BaAgNiAl5 (space group C2/c) was studied in MACE-MPA-0 (machine-learned potential), where its volume equals 19.7 Å³ per atom. Within r2SCAN-L, Ag3AsO4 (trisilver arsenate) (space group No. 218) (-3% biaxial strain in the (001) plane, other dimensions held) is found to have a density of states within about 0.4 eV of the Fermi level of 0.271 states/eV per atom. Within DFT-PBEsol, Ga4N2AsSb (space group No. 25) is found to have a density of 5.784 g/cm³, a mean distance to the nearest neighbour of 2.148 Å, a lattice constant a of 3.168 Å, a lattice constant b of 8.206 Å, a lattice constant c of 5.562 Å and a mean distance from the Ga site to its 2 nearest neighbours of 2.056 Å. WCo4 (space group No. 87) was studied in DFT-r2SCAN, where its calculated band gap equals 0.00 eV. Within DFT-PBEsol, Cd2Pb3SnS6 (space group No. 156) is found to have a hole mass (harmonic mean over directions) of 0.236 m_e. Within DFT-PBEsol, Zr2WC2 (space group No. 127) is found to have a formation energy of -0.36 eV per atom. C4H6N4O3Se2 (space group No. 2) (at 3 GPa) was studied in rVV10, where its calculated band gap equals 2.67 eV. Within DFT-r2SCAN, RbCdSbCl6 (space group P312) (+2.4% biaxial strain in the (0001) plane, other dimensions held) is found to have a calculated band gap of 3.70 eV. Within PET-MAD-S 1.6 (machine-learned potential), W4Nb5 (space group No. 164) is found to have a shear modulus (Hill average) of 53.34 GPa, a Young's modulus (Hill average) of 143.8 GPa, an elastic constant C11 of 231.2 GPa, an elastic constant C12 of 126.3 GPa, an elastic constant C13 of 119.9 GPa and an elastic constant C33 of 227.0 GPa. Within GFN1-xTB (tight binding), In2PAs (space group P4/mmm) (remark: without LO-TO splitting) is found to have a highest zone-center phonon frequency of 271 cm⁻¹. Ag2Al2SeS3 (space group No. 12) was studied in DFT-PBEsol, where its volume equals 28.7 Å³ per atom. AgAlGeSe4 (space group I-4) was studied in mBEEF, where its mean electron effective mass equals 0.24 electron masses. AsOFCl2 (space group No. 14) (at 2 GPa) was studied in HSE06+D3, where its volume equals 20.7 Å³ per atom. Within DFT-r2SCAN, Cu3In2Sb (space group No. 38) is found to have a density of states within about 0.2 eV of the Fermi level of 0.331 states/eV per atom. Within MACE-MPA-0 (machine-learned potential), SrLi2Pd (space group Cmcm) is found to have a volume of 24.2 Å³ per atom. Within PBEsol+SOC, Fe2PtMnNi4 (space group No. 123) is found to have a calculated band gap of 0.00 eV. In the lab, unstrained ZnSe (F-43m) shows a band gap of 2.67 eV (300 K, direct). Within DFT-HSE06, ZnSe (zinc monoselenide) (space group No. 186) (-0.8% uniaxial strain along [11-20]) is found to have a calculated smallest direct gap of 2.494 eV. Within PET-OMat-S (machine-learned potential), Mg2Cd3S3Se2 (space group No. 160) (remark: without LO-TO splitting) is found to have a highest zone-center phonon frequency of 347 cm⁻¹. Within DFT-PBEsol, Ti3Co5Al2 (space group No. 123) (+2.4% biaxial strain in the (001) plane) is found to have a density of states within about 0.2 eV of the Fermi level of 0.862 states/eV per atom, a spin polarisation near the Fermi level of 1.44 %, a largest spin moment on one atom of 0.190 μB, an energy relative to the unstrained cell of 9.546 meV/atom and a mean in-plane stress, positive in tension of 4.955 GPa. Cu6CoNi (space group P-6m2) was studied in rev-vdW-DF2, where its density of states within about 0.2 eV of the Fermi level equals 0.561 states/eV per atom, its spin polarisation near the Fermi level equals -27.80 % and its largest spin moment on one atom equals 1.515 μB. Within GAM, Hg4STe3 (space group No. 156) (remark: without LO-TO splitting) is found to have a highest zone-center phonon frequency of 204 cm⁻¹. Rh8Cu (space group No. 139) (+1.5% shear strain between [001] and [100]) was studied in GAM, where its density of states within about 0.2 eV of the Fermi level equals 1.866 states/eV per atom. C24H15NF6O8S8 (space group No. 2) was studied in r2SCAN+D3(BJ) (remark: doubtful: the cell isn't fully relaxed), where its hole mass (harmonic mean over directions) equals 1.998 m_e, its shear modulus (Hill average) equals 12.06 GPa, its Young's modulus (Hill average) equals 31.48 GPa and its Poisson's ratio (Hill average) equals 0.305. Within DFT (LDA), NiRu7 (space group No. 187) is found to have a density of states within about 0.2 eV of the Fermi level of 1.121 states/eV per atom. Within DFT-HSE06, RbKCl2F12 (space group No. 148) (-2% biaxial strain in the (11-20) plane) is found to have a lattice constant c of 14.51 Å, a density of 2.888 g/cm³, a mean distance to the nearest neighbour of 1.912 Å, a shortest distance from F to its first shell of neighbours of 1.760 Å and a longest distance from F to its first shell of neighbours of 1.786 Å. Measurements on CuBr (F-43m) at ambient pressure find a hole mass of 1.4 m_e (weighted average). CuBr (copper monobromide) (space group No. 186) (at 3 GPa) was studied in GLLB-SC, where its hole mass (harmonic mean over directions) equals 0.658 m_e. CoNiW2P4 (space group P-3m1) (at 3 GPa) was studied in DFT (LDA), where its density of states within about 0.2 eV of the Fermi level equals 0.303 states/eV per atom. ZrCuAl (space group No. 74) was studied in DFT-HSE06, where its density of states within about 0.2 eV of the Fermi level equals 0.400 states/eV per atom, its spin polarisation near the Fermi level equals 0.82 %, its shear modulus (Hill average) equals 78.91 GPa, its Young's modulus (Hill average) equals 194.4 GPa, its largest spin moment on one atom equals 0.801 μB and its Poisson's ratio (Hill average) equals 0.232. Fe4IrRhSi2 (space group No. 115) was studied in DFT-PBEsol, where its density of states within about 0.2 eV of the Fermi level equals 0.487 states/eV per atom, its spin polarisation near the Fermi level equals -8.89 %, its largest spin moment on one atom equals 2.761 μB and its orbital moment of the most magnetic element equals 0.040 μB. V2Ni3 (space group No. 63) was studied in WC, where its density of states within about 0.2 eV of the Fermi level equals 1.133 states/eV per atom, its spin polarisation near the Fermi level equals -7.30 % and its largest spin moment on one atom equals 0.395 μB. Mg3Ni2In2 (space group R-3m) was studied in DFT-r2SCAN, where its density of states within about 0.2 eV of the Fermi level equals 0.317 states/eV per atom, its shear modulus (Hill average) equals 33.04 GPa, its Young's modulus (Hill average) equals 86.49 GPa, its elastic constant C11 equals 143.9 GPa, its elastic constant C12 equals 91.30 GPa and its elastic constant C13 equals 31.75 GPa. Within DFT-PBEsol, Cs2PdF6 (space group No. 225) is found to have a Poisson's ratio (Hill average) of 0.319, a longitudinal speed of sound in a polycrystal of 2.436 km/s, a transverse speed of sound in a polycrystal of 1.257 km/s and an elastic Debye temperature of 154.8 K.